Calculations on the (0001) surface of hcp Ag (P63/mmc) (14.4 Å film) with MEAM (force field) yield a surface energy σ of 0.82 J m-2. Experimentally, Ag (Fm-3m) has a mean surface energy of 1.14 J/m² (crystal-vapour).
Calculations on Al2In4N3P3 (#8) with DFT-LDA (remark: doubtful: it includes the strain energy of another functional's geometry) yield a ΔHf of -0.29 eV per atom.